Simulation summary

CsCl-type CsI (space group Pm-3m) by RPBE+D3(BJ) -> calculated smallest direct gap 4.371 eV; vs expt.: band gap 6.2 eV